Computed values

- Ti2Mg2SrO7 [P1]: SevenNet-0 (machine-learned potential) energy of formation -2.96 eV per atom
- TaO2 [P21/c]: SevenNet-0 (machine-learned potential) energy of formation -2.64 eV per atom
- Sn3Cu8 [C2/m]: MS0 (remark: doubtful: it includes the strain energy of another functional's geometry) energy of formation 0.02 eV per atom
- Au5Ag3Nb4 [I4mm]: PBEsol energy of formation -0.09 eV per atom
- BaNi2Si [P63/mmc]: PBEsol energy of formation -0.46 eV per atom
- Zr2Pd2InAs [I-42d]: mBEEF energy of formation -0.89 eV per atom
- CoCu [C2]: rSCAN (remark: doubtful: it includes the strain energy of another functional's geometry) energy of formation 0.13 eV per atom
- Pd2Mn [Cmcm]: PBEsol (remark: not the ground state; doubtful) energy of formation -0.11 eV per atom
- Ag3PtZn [Cm]: HSE06 (remark: doubtful: it includes the strain energy of another functional's geometry) energy of formation -0.10 eV per atom
- VTaSnS6 [P-31m]: r2SCAN+D3(BJ) (remark: not the ground state; doubtful) energy of formation -0.91 eV per atom
- Zr8C4N [P-4m2]: PBEsol energy of formation -0.89 eV per atom
- Ir3SmB [Pm-3m]: PBEsol energy of formation -0.39 eV per atom
- Ga6AgBa [P4/mmm]: PBEsol energy of formation -0.32 eV per atom
- Au2SrSe2 [C2/c]: HSE06 (remark: doubtful: it includes the strain energy of another functional's geometry) energy of formation -0.82 eV per atom
- AlSc3Se3S3 [R3]: r2SCAN energy of formation -1.76 eV per atom
- Pd6FeSb [P4/mmm]: PET-OMat-S (machine-learned potential) energy of formation -0.24 eV per atom
- Hf2CN4 [P-3m1]: LDA energy of formation -1.39 eV per atom
- CoPtFe5 [R3m]: PBEsol energy of formation 0.11 eV per atom
- Al2CoY [Cmcm]: r2SCAN energy of formation -0.51 eV per atom
- In6AlAs6Bi [R3m]: PBEsol+D3(BJ) (remark: doubtful: it includes the strain energy of another functional's geometry) energy of formation -0.10 eV per atom
- double perovskite YBa2SbO6 [Fm-3m]: MACE-MPA-0 (machine-learned potential) energy of formation -2.82 eV per atom
- Ti2CoZn [P4/mmm]: PBEsol energy of formation -0.29 eV per atom
- Pt7Mn [I4/mmm]: r2SCAN (remark: doubtful: it includes the strain energy of another functional's geometry) energy of formation -0.27 eV per atom
- Zn2GeSiP4 [I-4]: PBEsol energy of formation -0.27 eV per atom
- PbBa2TeO6 [C2/m]: r2SCAN energy of formation -2.17 eV per atom
- PtHfO4 [Cmmm], initial space group P2/m: LDA (remark: doubtful: it includes the strain energy of another functional's geometry) energy of formation -2.32 eV per atom
- Y4SiPTeSe [Imma], C2/m order with 50% unlike pairs: SevenNet-0 (machine-learned potential) energy of formation -1.46 eV per atom
- AlCu6 [R-3]: r2SCAN energy of formation -0.05 eV per atom
- ZrHfIn2F10 [Cm]: PBEsol energy of formation -3.10 eV per atom
- Al2Cd3P4 [C2/c]: AM05 (remark: doubtful: it includes the strain energy of another functional's geometry) energy of formation -0.16 eV per atom
- Cr3Si-type PtNb3: MACE-MPA-0 (machine-learned potential) energy of formation -0.43 eV per atom
- Al3CoHf2 [Cmmm]: SOGGA11 energy of formation -0.35 eV per atom